With learned potential, on a structure that it relaxed and DFT didn't, we obtain for the NiBi(010) surface (space group Cmcm) an E_ads(H) from an ML potential on its own relaxed geometry without DFT relaxation of 0.13 eV, an E_ads(S) from an ML potential on its own relaxed geometry without DFT relaxation of -0.52 eV and an E_ads(H) − E_ads(S) from an MLIP (MLIP-relaxed structure, no DFT relaxation) of 0.66 eV.
With learned potential, on a structure that it relaxed and DFT didn't, we obtain for the (001) surface of CeB2C2 (space group P4/mbm) (slab: large) an E_ads(H) from an ML potential on its own relaxed geometry without DFT relaxation of -0.86 eV.
With learned potential, on a structure that it relaxed and DFT didn't, we obtain for the Na2Mg3W5N10(0001) surface (space group R3m) an E_ads(H) from an ML potential on its own relaxed geometry without DFT relaxation of -1.58 eV, an E_ads(Cl) from an ML potential on its own relaxed geometry without DFT relaxation of -1.63 eV and an E_ads(H) − E_ads(Cl) from an MLIP (MLIP-relaxed structure, no DFT relaxation) of 0.05 eV.
Calculations on the (001) surface of FeIr2Zn2 (space group I4/mmm) with learned potential, on a structure that it relaxed and DFT didn't yield an E_ads(H) from an ML potential on its own relaxed geometry without DFT relaxation of 0.05 eV.
Calculations on the Mn2FeAl(001) surface (space group Imm2) (slab: large) with learned potential, on a structure that it relaxed and DFT didn't yield an E_ads(H) from an ML potential on its own relaxed geometry without DFT relaxation of -0.55 eV, an E_ads(N) from an ML potential on its own relaxed geometry without DFT relaxation of -1.61 eV and an E_ads(H) − E_ads(N) from an MLIP (MLIP-relaxed structure, no DFT relaxation) of 1.05 eV.
With learned potential, on a structure that it relaxed and DFT didn't, we obtain for the (01-12) surface of ScTa2C3 (space group P-3m1) (slab: large) an E_ads(H) from an ML potential on its own relaxed geometry without DFT relaxation of -0.53 eV.
With learned potential, on a structure that it relaxed and DFT didn't, we obtain for the (132) surface of ScHf8TiN12 (space group C2/m) (slab: large) an E_ads(H) from an ML potential on its own relaxed geometry without DFT relaxation of -0.14 eV, an E_ads(S) from an ML potential on its own relaxed geometry without DFT relaxation of -1.28 eV and an E_ads(H) − E_ads(S) from an MLIP (MLIP-relaxed structure, no DFT relaxation) of 1.14 eV.
Calculations on the Zr3Ge2N2(0001) surface (space group R-3m) with learned potential, on a structure that it relaxed and DFT didn't yield an E_ads(H) from an ML potential on its own relaxed geometry without DFT relaxation of -0.54 eV.
Calculations on the (112) surface of YAu2Ga (space group Cmcm) (slab: large) with learned potential, on a structure that it relaxed and DFT didn't yield an E_ads(H) from an ML potential on its own relaxed geometry without DFT relaxation of -0.22 eV.
Calculations on the CrRh2Te4(20-1) surface (space group C2/m) (slab: large) with learned potential, on a structure that it relaxed and DFT didn't yield an E_ads(H) from an ML potential on its own relaxed geometry without DFT relaxation of -0.05 eV, an E_ads(O) from an ML potential on its own relaxed geometry without DFT relaxation of 1.49 eV and an E_ads(H) − E_ads(O) from an MLIP (MLIP-relaxed structure, no DFT relaxation) of -1.54 eV.
Calculations on the Pr2CuGe6(001) surface (space group C2/m) with learned potential, on a structure that it relaxed and DFT didn't yield an E_ads(H) from an ML potential on its own relaxed geometry without DFT relaxation of -0.40 eV, an E_ads(S) from an ML potential on its own relaxed geometry without DFT relaxation of -0.74 eV and an E_ads(H) − E_ads(S) from an MLIP (MLIP-relaxed structure, no DFT relaxation) of 0.34 eV.
With learned potential, on a structure that it relaxed and DFT didn't, we obtain for the Ba2Sr2La12Ni16Sn29Sb3(001) surface (space group Cmm2) (slab: large) an E_ads(H) from an ML potential on its own relaxed geometry without DFT relaxation of -0.94 eV, an adsorption energy of CO predicted by a machine-learned interatomic potential on its own optimized structure, with no DFT optimization of -2.03 eV and a MLIP-predicted ΔE_H* − ΔE_CO* on a structure relaxed with the MLIP only of 1.09 eV.
With learned potential, on a structure that it relaxed and DFT didn't, we obtain for the Ti16N17(0001) surface (space group P-6m2) an E_ads(H) from an ML potential on its own relaxed geometry without DFT relaxation of -1.37 eV.
With learned potential, on a structure that it relaxed and DFT didn't, we obtain for the TaCoIr2(111) surface (space group P4/mmm) an E_ads(H) from an ML potential on its own relaxed geometry without DFT relaxation of -0.73 eV.
With learned potential, on a structure that it relaxed and DFT didn't, we obtain for the Ti2CuZnSi2(120) surface (space group Pmn21) (slab: large) an E_ads(H) from an ML potential on its own relaxed geometry without DFT relaxation of -0.17 eV.
With learned potential, on a structure that it relaxed and DFT didn't, we obtain for the Ti3TaC4(100) surface (space group Pm-3m) (slab: large) an E_ads(H) from an ML potential on its own relaxed geometry without DFT relaxation of -0.31 eV.
With learned potential, on a structure that it relaxed and DFT didn't, we obtain for the Nb5Ga3Al18(010) surface (space group Cmmm) (slab: large) an E_ads(H) from an ML potential on its own relaxed geometry without DFT relaxation of 0.18 eV, an E_ads(N) from an ML potential on its own relaxed geometry without DFT relaxation of -0.92 eV and an E_ads(H) − E_ads(N) from an MLIP (MLIP-relaxed structure, no DFT relaxation) of 1.10 eV.
With learned potential, on a structure that it relaxed and DFT didn't, we obtain for the (112) surface of PdZn3 (space group I4/mmm) (slab: large) an E_ads(H) from an ML potential on its own relaxed geometry without DFT relaxation of -0.03 eV, an adsorption energy of CO predicted by a machine-learned interatomic potential on its own optimized structure, with no DFT optimization of -0.54 eV and a MLIP-predicted ΔE_H* − ΔE_CO* on a structure relaxed with the MLIP only of 0.52 eV.
Calculations on the Zr3TiSb5(10-10) surface (space group P63/mcm) (slab: large) with learned potential, on a structure that it relaxed and DFT didn't yield an E_ads(H) from an ML potential on its own relaxed geometry without DFT relaxation of 0.16 eV.
With learned potential, on a structure that it relaxed and DFT didn't, we obtain for the Nb4P2N3(0001) surface (space group P-3m1) (slab: large) an E_ads(H) from an ML potential on its own relaxed geometry without DFT relaxation of -0.05 eV, an adsorption energy of OH predicted by a machine-learned interatomic potential on its own optimized structure, with no DFT optimization of -0.13 eV and a MLIP-predicted ΔE_H* − ΔE_OH* on a structure relaxed with the MLIP only of 0.07 eV.
With learned potential, on a structure that it relaxed and DFT didn't, we obtain for the Ir8B8I(001) surface (space group C2/m) an E_ads(H) from an ML potential on its own relaxed geometry without DFT relaxation of -0.14 eV, an E_ads(S) from an ML potential on its own relaxed geometry without DFT relaxation of -0.50 eV and an E_ads(Cl) from an ML potential on its own relaxed geometry without DFT relaxation of -0.77 eV.
With learned potential, on a structure that it relaxed and DFT didn't, we obtain for the NiMoN2(0001) surface (space group P63/mmc) (slab: large) an E_ads(H) from an ML potential on its own relaxed geometry without DFT relaxation of -1.50 eV.
Calculations on the Sc2Ga4O9(100) surface (space group C2/m) with learned potential, on a structure that it relaxed and DFT didn't yield an E_ads(H) from an ML potential on its own relaxed geometry without DFT relaxation of 1.37 eV.
With learned potential, on a structure that it relaxed and DFT didn't, we obtain for the η-Fe2C(011) surface (slab: large) an E_ads(H) from an ML potential on its own relaxed geometry without DFT relaxation of -0.06 eV.